Computed values

Calculations on cubic Na6TeSeH2 in #225 with RPA@r²SCAN (remark: doubtful: it includes the strain energy of another functional's geometry) yield an energy of mixing from Na3TeH and Na3SeH in the Pm-3m structure of 12.91 meV/atom.